DFT results

Crystal & Symmetry & Method & Density [g/cm³] & Cohesion energy [eV atom⁻¹] \\
\hline
F$_5$HgK$_2$Rb & #15 & r2SCAN+rVV10 & 4.80 & 3.36 \\